Calculated properties

When NbNiPt (space group C2/c, #15) (+4.5% biaxial strain in the (001) plane, other dimensions held) is calculated with PET-MAD-S 1.6 (machine-learned potential) (remark: without LO-TO splitting), the highest optical phonon frequency at Γ is 254 cm⁻¹.
We ran HSE06 on Ti2Se3 (space group R-3c, #167) and found that its formation energy per atom is -1.3 eV/atom.
We ran r²SCAN on Rb2AuCl (space group R3m, #160) (remark: without LO-TO splitting) and found that its highest optical phonon frequency at Γ is 124 cm⁻¹.
We ran HSE06 on Rb3AuCl2 (space group Immm) and found that its mean atomic volume is 40 Å3/atom.